{"formula": "Ge", "case": "Sb-vacancy complex (SbGe–VGe), μ_tot(q = -2) = 1 μB, μ_tot(q = -3) = 0 μB", "xc": "HISS", "remark": "such values missed their lab check", "0 K emission peak width (FWHM) for capture of a CBM electron by the -2 charge state [eV]": 0.09, "luminescence band width at 0 K for capture of a hole by the defect with charge -3 [eV]": 0.05}
{"formula": "Ni at the Σ5 (310)[001] symmetric tilt grain boundary in fcc Cu", "case": "one solute atom per 0.81 nm²", "xc": "DFT (PBEsol)", "remark": "the same calculation in r2SCAN missed its lab check", "E_seg,min (from a bulk Cu substitutional site, negative if bound) [eV]": 0.00}
{"formula": "InAs", "sg": "F-43m, cubic", "case": "APB on (110), after lateral sliding from ideal registry, at +3% strain along the plane normal, accounting for work done against the constant tensile load", "xc": "PBEsol on r2SCAN geometries", "remark": "not checked against measurements", "fault energy per unit area [mJ/m²]": 351}
{"formula": "Cl interstitial in amorphous InGaZnO4", "case": "at a site where it rests at charge -1 as a chloride ion, with Cl bonded to In at 2.65 Å, Zn at 2.75 Å, Zn at 2.75 Å, In at 2.95 Å, Fermi level at the conduction band minimum, against ½Cl2", "xc": "HISS", "remark": "a learned potential made the glass; not checked against measurements; one site in one model", "E_f (q = -1) [eV]": -1.31}
{"formula": "gaseous Mo(C16H20)(Me)2 (C16H20 has SMILES CC(C)(c1ccc[cH-]1)C(C)(C)c1ccc[cH-]1)", "case": "from the crystal with space group P21/c, 4 formula units per primitive cell, hypothetical packing copied from the W analogue", "xc": "rev-vdW-DF2", "magnitude of the molecular dipole [D]": 3.00, "mean Mo-C bond length [angstrom]": 2.296}
{"formula": "(102)-oriented PtSi surface", "sg": "Pnma, orthorhombic", "case": "outer planes as cut: Pt/Si/Pt/Si at depths of 0.0/0.6/0.7/1.0 Å, axes: 5.7 × 3.6 × 6.0 Å", "xc": "RPBE//rev-vdW-DF2", "remark": "not checked against measurements", "vacuum work function [eV]": 4.7, "lab value": "PtSi (Pnma): work function 5.4 eV (300 K)"}
{"formula": "ZrAl", "sg": "Cmcm, orthorhombic", "case": "off-center substitutional C at the Al site", "xc": "r2SCAN meta-GGA", "point-defect relaxation volume from a 192-site supercell calculation [Å³]": -7.0, "nearest defect atom–Zr distance [angstrom]": 2.28, "displacement of the C defect atom from its site center [angstrom]": 0.77}
{"formula": "N at the Σ5 (310)[001] symmetric tilt grain boundary in fcc Rh", "case": "interstitial, 1.09 solute atoms per nm²", "xc": "PBEsol + Landauer transport", "remark": "the same calculation in r2SCAN missed its lab check on pure metals' clean boundaries; may not be converged", "change in specific resistance relative to the clean grain boundary [fΩ m²]": 0.005, "specific resistance [fΩ m²]": 0.548, "electron reflection coefficient R (mean) [%]": 56.3, "specific Landauer conductance (per unit area) [×10¹⁵ S/m²]": 1.027}
{"formula": "hydroxylated bixbyite In2O3(111), with 3.4 bridging OH per nm²", "case": "Cl atom (in ClMoO2; bonded to Mo) of the adsorbed product of the step O-H* + MoO2Cl2 → O-MoO2Cl* + HCl, coverage 0.56 per nm²", "xc": "HSE06 ΔSCF on r2SCAN+rVV10 geometries", "remark": "not checked against measurements; the product may have lower forms", "Cl 2p3/2 CLS vs. Mo-bonded Cl in gas-phase MoO2Cl2 [eV]": -1.76}
{"formula": "Ru", "sg": "P63/mmc, hexagonal", "case": "free-standing (10-10) nanofilm (thickness 0.7 nm), 6 atomic layers, both surfaces Ru-terminated and cleaved 0.78 Å above the next layer, T = 300 K, transport along [1-210]", "xc": "r2SCAN meta-GGA", "remark": "not checked against measurements; magnetic here, unlike the bulk, perhaps spuriously; functionals differ widely on its moments", "ballistic conductance per unit width at E − EF = -0.2 eV [G₀/nm]": 14.6, "ballistic conductance per unit width at E − EF = -0.1 eV [G₀/nm]": 14.9, "ballistic conductance per unit width at E − EF = +0.1 eV [G₀/nm]": 15.0, "ballistic conductance per unit width at E − EF = +0.2 eV [G₀/nm]": 15.4}
{"formula": "hydrogenated amorphous silicon carbonitride (a-SiCN:H, 21 at.% H, Si46N32C26H28 cell)", "case": "reaction Si-H + H2O → Si-OH + H2 of one molecule with one Si-H bond, one typical bond, r(Si–H) = 1.48 Å, CN(attacked Si) = 1 H + 1 N + 2 C, CN(leaving H) = 1 Si", "xc": "r2SCAN+rVV10", "remark": "this method missed its lab check on reaction energies; the glass is a bond-switching model; this glass's gap and easiest reactions may be those of defects", "G(products) − G(reactants) at 25 °C with the by-product in the gas phase and each gas at 1 bar [eV]": -0.88, "G(products) − G(reactants) at 400 °C with the by-product in the gas phase and each gas at 1 bar [eV]": -0.75, "G(products) − G(reactants) at 900 °C with the by-product in the gas phase and each gas at 1 bar [eV]": -0.62}
{"formula": "transition state for O diffusion into Al(111)", "case": "2.0 O/nm², most stable surface site ↔ most stable subsurface site within the top 2.15 Å", "xc": "rev-vdW-DF2", "lower of the two O vibrational frequencies perpendicular to the path (host atoms fixed) [1/cm]": 247, "O vib. freq. (fixed host, higher of 2 modes ⊥ to path) [1/cm]": 500}